When the neutral Hᵢ defect in Hf₂Ir₅Pt (space group Pbam) (32-atom simulation cell) is calculated with PBEsol, the density of states within about 0.4 eV of the Fermi energy is 0.533 states/eV per atom.

When the Ge_Ga defect in CoFeGaHf (space group F4̄3m) (sublattice concentration 1/8) is calculated with HSE06, the substitutional energy is 0.79 eV.

When Te substituting for Se (site 1 of 3) in Nb2Mo2S5Se3 (space group P1) (1 in 6) is calculated with rMS-RPBEl, the density of states within about 0.4 eV of the Fermi energy is 0.555 states/eV per atom.

We ran r2SCAN on an AsSn₂Te(112̄0) slab (space group R3̄m) (film 4.2 angstroms in thickness) and found that its density of states within about 0.2 eV of the Fermi energy is 0.289 states/eV per atom.